Calculated properties

Crystal & Symmetry & Case & Functional & Remark & E$_{f}$ [eV atom⁻¹] \\
\hline
Bi$_{3}$Sr$_{2}$ & No. 71 & - & HSE06 & doubtful: it includes the strain energy of another functional's geometry & -0.78 \\
CoCuTi$_{2}$ & No. 225 & - & PET-OMat-S (machine-learned potential) & - & -0.20 \\
ClI$_{2}$Sc & No. 12 & sheet, 1 ML & r2SCAN+D3(BJ) & - & -1.92 \\
Hf$_{2}$PSe$_{2}$ & No. 166 & sheet, 1 ML & rVV10 & - & -1.18 \\